Computed values

Calculations on a bilayer of α-In2Se3-type Al2Se3 (fourfold side down) in AbBcA AbBcA stacking (anion positions in capital letters, lowest atomic plane first) with optB86b-vdW (remark: not checked against measurements; rough, as the gap is nearly or fully closed; sensitive to the choice of valence shells) yield a stacking energy relative to AbBcA BcCaB of 75.36 meV per unit cell and an interlayer separation measured between the facing planes of atoms of 3.875 Å.